HSE06 on r2SCAN+rVV10 geometries run on antipolar orthorhombic Hf0.5Zr0.5O2 (space group Pbca) in which aluminum and scandium substitute for 3.12% and 3.12% of the cations, respectively, and 1.56% of the oxygen sites are left empty to compensate, fully relaxed Hf15Zr15AlScO63 supercell, one special quasi-random structure (remark: not checked against measurements) finished: energy relative to the polar Pca21 phase = -3.4 meV per formula unit
DFT-LDA run on tetragonal (P42/nmc) HfO2 with Y on 6.25% of the cation sites and W on 3.12% of the cation sites, stress-free, one quasi-random Hf29Y2WO64 cell (remark: the same calculation in r2SCAN+rVV10 missed its lab check; the tetragonal cell has distorted in this method) finished: energy relative to the polar Pca21 phase = 31.1 meV per formula unit
GGA-PBEsol run on Si-Ce co-doped m-Hf0.5Zr0.5O2 (P21/c), 6.25 cat% Si and 6.25 cat% Ce, fully relaxed Hf14Zr14Si2Ce2O64 supercell, one special quasi-random structure (remark: not checked against measurements; the monoclinic phase is strongly distorted) finished: energy relative to the polar Pca21 phase = -44.9 meV per formula unit
r²SCAN run on antipolar orthorhombic (Pbca) Hf0.5Zr0.5O2 co-doped with 6.25 cat.% Ge and 6.25 cat.% Ti, fully relaxed Hf14Zr14Ge2Ti2O64 supercell, one special quasi-random structure (remark: not checked against measurements) finished: energy relative to the polar Pca21 phase = 28.8 meV per formula unit
r²SCAN run on tetragonal (P42/nmc) HfO2 with La on 12.5% of the cation sites, Si on 6.25% of the cation sites and compensating vacancies on 3.12% of the O sites, stress-free, one quasi-random Hf26La4Si2O62 cell (remark: the same calculation in r2SCAN+rVV10 missed its lab check; the tetragonal cell is distorted, and is tetragonal only on average) finished: energy relative to the polar Pca21 phase = -45.2 meV per formula unit
r²SCAN run on Hf0.5Zr0.5O2 + 6.25 at.% Pr (cation basis), orthorhombic Pbca, antipolar, with 1.56% of O sites empty to balance the dopant charge, fully relaxed Hf15Zr15Pr2O63 supercell, one special quasi-random structure (remark: not checked against measurements) finished: energy relative to the polar Pca21 phase = -7.0 meV per formula unit
r²SCAN run on P42/nmc tetragonal ZrO2:(Y,H), Y on 6.25% of cation sites, H on 3.12% of anion sites, fully relaxed Zr30Y2O62H2 supercell, one special quasi-random structure (remark: the same calculation in r2SCAN+rVV10 missed its lab check) finished: energy relative to the polar Pca21 phase = 23.0 meV per formula unit
r²SCAN run on non-polar orthorhombic (Pbcn) Hf0.5Zr0.5O2 with S on 6.25% of the anion sites, fully relaxed Hf16Zr16O60S4 supercell, one special quasi-random structure (remark: not checked against measurements) finished: energy relative to the polar Pca21 phase = -4.7 meV per formula unit
r²SCAN run on Si-Ti co-doped m-ZrO2 (P21/c), 3.12 cat% Si and 3.12 cat% Ti, fully relaxed Zr30SiTiO64 supercell, one special quasi-random structure (remark: not checked against measurements; the polar phase is strongly distorted) finished: energy relative to the polar Pca21 phase = -44.6 meV per formula unit
r2SCAN+rVV10 run on Ge-substituted Hf0.25Zr0.75O2 (monoclinic, P21/c) with a Ge cation fraction of 3.12%, fully relaxed Zr24Hf7GeO64 supercell, one special quasi-random structure (remark: not checked against measurements) finished: energy relative to the polar Pca21 phase = -32.9 meV per formula unit
r²SCAN run on antipolar orthorhombic (Pbca) HfO2 with La on 3.12% of the cation sites and H on 1.56% of the anion sites, stress-free, one quasi-random Hf31LaO63H cell (remark: not checked against measurements) finished: energy relative to the polar Pca21 phase = -12.5 meV per formula unit
HSE06 on r2SCAN+rVV10 geometries run on antipolar orthorhombic (Pbca) ZrO2 with S on 6.25% of the anion sites, fully relaxed Zr32O60S4 supercell (remark: not checked against measurements) finished: energy relative to the polar Pca21 phase = -25.4 meV per formula unit